Computed values

* (001)-oriented NiCu4 surface [C2/m], 10.9-Å-thick slab: DFT (PBE) mean nearest-neighbour (NN) spacing 2.493 Å, slab thickness between the outermost nuclei 9.553 Å, separation of the closest pair of atoms 2.457 Å